{"formula": "monoclinic cerium tantalum oxide CeTaO₄", "sg": "No. 14", "xc": "DFT-HSE06", "theoretical band-gap energy [eV]": 3.68}
{"formula": "monoclinic Ni₇GeO₁₂", "sg": "No. 5", "xc": "r²SCAN+U", "G [GPa]": 84, "Young's modulus E [GPa]": 213}
{"formula": "(11̄0)-oriented triclinic scandium aluminum tantalum oxide Sc₃AlTa₄O₁₆ surface", "sg": "No. 2", "xc": "DFT-r2SCAN", "surface energy per unit area [J/m²]": 1.21}
{"formula": "RbCuCdTe2", "sg": "Pnma", "xc": "HSE06+D3", "theoretical band-gap energy [eV]": 1.43}
{"formula": "(011̄1)-oriented rhombohedral TiTa₃CoOs₃Sb₄ surface", "sg": "No. 160", "case": "NM calculation", "xc": "DFT-r2SCAN", "remark": "may be polar", "surface energy per unit area [J/m²]": 2.14}
{"formula": "monoclinic strontium titanium tin oxide Sr₂Ti₃SnO₉", "sg": "No. 6", "xc": "DFT-r2SCAN", "theoretical band-gap energy [eV]": 1.69}
{"formula": "cubic lithium titanium palladium oxide LiTi₃Pd₂O", "sg": "No. 227", "xc": "DFT-r2SCAN", "formation enthalpy [eV atom⁻¹]": -1.09}
{"formula": "rhombohedral copper oxide Cu₁₅O₈", "sg": "No. 166", "xc": "DFT-r2SCAN", "magnetization M [Bohr magnetons per atom]": 0.00}
{"formula": "triclinic silver copper gold oxide Ag₃Cu₈AuO₆", "sg": "No. 2", "xc": "r²SCAN+U", "bulk modulus K [GPa]": 89}
{"formula": "cubic intermetallic Sc₂MgNi", "sg": "No. 216", "xc": "DFT-r2SCAN", "density ρ [g cm⁻³]": 3.99, "signed distance to the hull of all other phases (positive above) [meV per atom]": 259, "energy of cohesion [eV atom⁻¹]": 3.62}
{"formula": "hexagonal gadolinium cobalt telluride Gd₆CoTe₂", "sg": "No. 189", "xc": "DFT-r2SCAN", "formation enthalpy [eV atom⁻¹]": -0.72}
{"formula": "RhPTe", "sg": "P213", "case": "temperature: 600, doping: 21", "xc": "DFT-r2SCAN", "Nv*K* at 600 K for an electron density of 10²¹ cm⁻³": 4.7, "n-type power factor anisotropy at 600 K (best-axis peak over worst-axis value at the same doping)": 1.0, "p-type Fermi surface complexity factor Nv*K* (10²¹ cm⁻³, 600 K)": 5.6, "best-to-worst-axis S²σ ratio at 600 K, at the hole concentration that maximizes the best-axis S²σ": 1.0}